First-principles data

MoTi<sub>2</sub>Te<sub>6</sub> (space group C2/m) by HSE06 => spin polarisation near the Fermi level -10.50 %, largest spin moment on one atom 1.532 μB
Co2IrAl4 (space group R-3m), on the lattice of Co2NiAl4 by LAK => density of states within about 0.2 eV of the Fermi level 0.561 states/eV per atom